Simulation summary

Compound	Space group	Case	Functional	Remark	Result
BrCl$_{3}$CsOV	P1, No. 1	biaxial ε$_{∥}$ = +1%, (100) plane	r²SCAN	-	energy difference ΔE with respect to the unstrained lattice 0.224 meV atom⁻¹; mean biaxial stress (tension positive) 0.125 GPa
moncheite (PtTe$_{2}$)	-	-	r2SCAN+D3(BJ)	-	softest optical mode frequency at q = 0 (negative if unstable) 108.3 cm⁻¹
AgAlO$_{4}$Si	I-4, No. 82	-	TPSS	-	computed E$_{g}$^dir 2.806 eV
NaAgGa2S4	I-4	-	MACE-MPA-0+D3(BJ) (machine-learned potential)	without LO-TO splitting	highest-frequency Γ mode without LO–TO splitting 358 cm⁻¹